Computed values

Within DFT (r2SCAN), an O atom (bonded to 2 Ga and 1 Zn; 2.98 Å from the defect) at an O vacancy (charge +2; the missing O was bonded to 1 In and 2 Ga; nearest metals Ga at 1.9 Å, Ga at 2.0 Å, In at 2.6 Å, In at 3.0 Å and Zn at 3.5 Å) in reduced-density amorphous InGaZnO$_4$ (ρ = 5.24 g cm⁻³) (remark: such values missed their lab check; a learned potential made the glass) is found to have an oxygen-17 quadrupolar coupling C_Q of 7.04 MHz and an EFG tensor asymmetry of 0.24.
Within HSE06 on r²SCAN geometries, an O atom (bonded to 2 In and 2 Zn at 1.93 to 2.51 Å) in amorphous In-Ga-Zn-O (In:Ga:Zn = 5:1:3) (quenched sample no. 2, free of defects) (remark: such values missed their lab check; a learned potential made the glass) is found to have an oxygen-17 quadrupolar coupling C_Q of 2.74 MHz.
An O atom (bonded to 3 Ga; to 4 Ga without the defect; 2.34 Å from the defect) at an O vacancy holding one H (charge +1; as H on metal; the missing O was bonded to 2 Ga and 2 Zn; nearest metals Ga at 1.9 Å, Zn at 2.0 Å, Zn at 2.3 Å, Ga at 2.4 Å and Ga at 3.2 Å) in amorphous GaZnO_x (Ga/Zn = 5/1) was studied in DFT (r2SCAN) (remark: such values missed their lab check; a learned potential made the glass), where its oxygen-17 quadrupolar coupling C_Q equals 5.58 MHz and its EFG tensor asymmetry equals 0.04.
Within LAK on r²SCAN geometries, an O atom (bonded to 1 In, 1 Ga and 1 Zn; 2.95 Å from the defect) at interstitial H (charge -1; as a hydroxyl; nearest metals Zn at 2.5 Å, Zn at 2.6 Å, Ga at 2.7 Å, In at 2.8 Å and Ga at 3.0 Å) in amorphous In-Ga-Zn-O (In:Ga:Zn = 2:1:1) (remark: such values missed their lab check; a learned potential made the glass; the structure isn't a minimum in HSE06; metals trap two of the electrons, and in HSE06 such forms are almost never as stable as charge +1; includes a lasting rearrangement of the glass) is found to have an oxygen-17 quadrupolar coupling C_Q of 3.68 MHz.
Within LAK on r²SCAN geometries, an O atom (bonded to 1 In and 3 Zn at 1.96 to 2.41 Å) in amorphous In-Ga-Zn-O (In:Ga:Zn = 1:1:4) (quenched sample no. 3, free of defects) (remark: such values missed their lab check; a learned potential made the glass) is found to have an oxygen-17 quadrupolar coupling C_Q of -2.57 MHz.
Within HSE06 on r²SCAN geometries, an O atom (bonded to 4 In; 3.87 Å from the defect) at interstitial H (charge +1; as a hydroxyl; nearest metals In at 2.6 Å, In at 2.7 Å, In at 2.7 Å, In at 2.8 Å and In at 3.0 Å) in amorphous InZnO_x (In/Zn = 5/1) (remark: such values missed their lab check; a learned potential made the glass) is found to have an oxygen-17 quadrupolar coupling C_Q of 3.15 MHz.
An O atom (bonded to 1 In and 2 Ga; 2.62 Å from the defect) at an O vacancy holding one H (charge +1; as H on metal; the missing O was bonded to 1 In, 2 Ga and 1 Zn; nearest metals Ga at 1.8 Å, In at 2.0 Å, Ga at 2.5 Å, Zn at 2.6 Å and Ga at 3.7 Å) in amorphous In-Ga-Zn oxide (In:Ga:Zn = 1:2:1) was studied in HSE06 on r²SCAN geometries (remark: such values missed their lab check; a learned potential made the glass), where its oxygen-17 quadrupolar coupling C_Q equals 6.02 MHz.
Within HSE06 on r²SCAN geometries, an O atom (bonded to 4 In; 3.18 Å from the defect) at an O vacancy (charge 0; the missing O was bonded to 4 In; nearest metals In at 1.9 Å, In at 2.1 Å, In at 2.2 Å, In at 2.6 Å and In at 3.6 Å) in amorphous InGaO_x (In/Ga = 2/1) (remark: such values missed their lab check; a learned potential made the glass; it may ionize in a larger cell) is found to have an oxygen-17 quadrupolar coupling C_Q of 2.27 MHz.
Within HSE06 on r²SCAN geometries, an O atom (bonded to 3 In and 1 Ga; 2.41 Å from the defect) at an O vacancy (charge 0; the missing O was bonded to 2 In and 1 Ga; nearest metals In at 1.6 Å, In at 1.8 Å, Ga at 2.8 Å, In at 3.2 Å and In at 3.9 Å) in amorphous In-Ga-Zn-O (In:Ga:Zn = 4:1:1) (remark: such values missed their lab check; a learned potential made the glass; includes a lasting rearrangement of the glass) is found to have an oxygen-17 quadrupolar coupling C_Q of 3.61 MHz.
An O atom (bonded to 1 In, 1 Ga and 1 Zn at 1.81 to 2.22 Å) in amorphous In-Ga-Zn-O (In:Ga:Zn = 1:1:2) (quenched sample no. 1, free of defects) was studied in LAK on r²SCAN geometries (remark: such values missed their lab check; a learned potential made the glass), where its oxygen-17 quadrupolar coupling C_Q equals 4.09 MHz.
Within LAK on r²SCAN geometries, an O atom (bonded to 1 In and 3 Ga at 1.94 to 2.28 Å) in amorphous In-Ga-Zn oxide (In:Ga:Zn = 1:4:1) (defect-free, quenched sample 2) (remark: such values missed their lab check; a learned potential made the glass) is found to have an oxygen-17 quadrupolar coupling C_Q of 1.39 MHz.
An O atom (of a hydroxyl; neighbours In at 2.14 Å (which has 4 O), In at 2.25 Å (6 O), In at 2.40 Å (6 O); H at 0.990 Å; 0.99 Å from the defect) at interstitial H (charge +1; as a hydroxyl; nearest metals In at 2.6 Å, In at 2.7 Å, In at 2.8 Å, Ga at 2.8 Å and In at 3.0 Å) in amorphous In-Ga-Zn-O (In:Ga:Zn = 3:1:1) was studied in DFT (r2SCAN) (remark: such values missed their lab check; a learned potential made the glass), where its oxygen-17 quadrupolar coupling C_Q equals -4.67 MHz and its EFG tensor asymmetry equals 0.35.
An O atom (bonded to 1 Ga and 3 Zn; 3.90 Å from the defect) at interstitial H (charge +1; as a hydroxyl; nearest metals Ga at 2.4 Å, In at 2.6 Å, In at 2.6 Å, Zn at 2.7 Å and Zn at 2.9 Å) in amorphous In-Ga-Zn-O (In:Ga:Zn = 1:3:6) was studied in LAK on r²SCAN geometries (remark: such values missed their lab check; a learned potential made the glass), where its oxygen-17 quadrupolar coupling C_Q equals -1.14 MHz.
An O atom (bonded to 3 In; 3.99 Å from the defect) at an O vacancy (charge +2; the missing O was bonded to 4 In; nearest metals In at 2.0 Å, In at 2.2 Å, In at 2.3 Å, In at 3.0 Å and Ga at 3.2 Å) in amorphous InGaO_x (In/Ga = 3/1) was studied in LAK on r²SCAN geometries (remark: such values missed their lab check; a learned potential made the glass), where its oxygen-17 quadrupolar coupling C_Q equals 3.73 MHz.
An O atom (bonded to 3 In and 1 Ga; 3.84 Å from the defect) at interstitial H (charge -1; as a hydroxyl; nearest metals In at 2.6 Å, In at 2.6 Å, In at 2.6 Å, In at 2.7 Å and In at 3.4 Å) in amorphous In-Ga-Zn-O (In:Ga:Zn = 10:1:1) was studied in HSE06 on r²SCAN geometries (remark: such values missed their lab check; a learned potential made the glass; it may ionize in a larger cell; metals trap two of the electrons, and in HSE06 such forms are almost never as stable as charge +1), where its oxygen-17 quadrupolar coupling C_Q equals 2.46 MHz.
An O atom (bonded to 1 Ga and 2 Zn; 3.90 Å from the defect) at interstitial H (charge -1; as a hydroxyl; nearest metals Zn at 2.2 Å, In at 2.4 Å, In at 2.6 Å, In at 2.7 Å and Ga at 3.0 Å) in amorphous In-Ga-Zn oxide (In:Ga:Zn = 3:1:2) was studied in LAK on r²SCAN geometries (remark: such values missed their lab check; a learned potential made the glass; metals trap two of the electrons, and in HSE06 such forms are almost never as stable as charge +1), where its oxygen-17 quadrupolar coupling C_Q equals 3.73 MHz.